{"formula": "monoclinic TcOCl2·2H2O", "sg": "C2/m, no. 12", "xc": "r2SCAN+rVV10", "computed least direct gap [eV]": 0.12}
{"formula": "orthorhombic LiThF5", "sg": "P2_12_12_1, no. 19", "xc": "DFT (r2SCAN)", "density [g/cm³]": 6.45, "energy above competing phases [meV/atom]": 59, "cohesive energy [eV/atom]": 5.74}
{"formula": "orthorhombic LiMnFeCl6", "sg": "Pnn2, no. 34", "xc": "r2SCAN+U", "net moment [μB/atom]": 0.00}
{"formula": "cubic LiRu2Si", "sg": "Fm-3m, no. 225", "xc": "DFT-PBE", "density [g/cm³]": 8.06, "energy above competing phases [meV/atom]": -14, "cohesive energy [eV/atom]": 5.25, "states at Fermi level [per eV per atom]": 0.95}